* rhombohedral Mn3Fe4(11-20) slab (space group No. 160), 4.9 Å slab: DFT (r2SCAN) (remark: not the ground state) surface energy 1.9 J/m²
* CsCl-type VRu(110) slab, 6.3 Å slab: HSE12s (remark: doubtful: it includes the strain energy of another functional's geometry) surface energy 2.5 J/m²